Calculated properties

## Cu2ZnGeSe2S2 in Fmm2, no. 42, at 600 K
r2SCAN results
cubic anharmonicity of the forces at classical thermal amplitudes as a percentage of the harmonic term: 29
percentage of the inverse lifetime of heat-carrying phonons due to four-phonon collisions: 24
percent of lattice heat conduction due to interband phonon tunneling: 6

## CaGeF in R-3m, at 300 K
r2SCAN results
cubic anharmonicity of the forces at classical thermal amplitudes as a percentage of the harmonic term: 19
percentage of the inverse lifetime of heat-carrying phonons due to four-phonon collisions: 8
percent of lattice heat conduction due to interband phonon tunneling: 6

## rhombohedral B4C, at 600 K
r2SCAN results
cubic anharmonicity of the forces at classical thermal amplitudes as a percentage of the harmonic term: 18
percentage of the inverse lifetime of heat-carrying phonons due to four-phonon collisions: 3
percent of lattice heat conduction due to interband phonon tunneling: 1

## ZrF4 in P21/c, at 600 K
r2SCAN results
cubic anharmonicity of the forces at classical thermal amplitudes as a percentage of the harmonic term: 21
percentage of the inverse lifetime of heat-carrying phonons due to four-phonon collisions: 11
percent of lattice heat conduction due to interband phonon tunneling: 32